DFT results

With vdW-DF2, we obtain for Bi4PdNi3Zr4 (Fmm2, no. 42) (remark: doubtful: it includes the strain energy of another functional's geometry) a mixing enthalpy with respect to Pmma ZrNiBi and Pmma ZrPdBi of 12.95 meV per atom. Calculations on Bi4Pd3NiZr4 (Fmm2, no. 42) with vdW-DF2 (remark: doubtful: it includes the strain energy of another functional's geometry) yield a mixing enthalpy with respect to Pmma ZrNiBi and Pmma ZrPdBi of 11.78 meV per atom.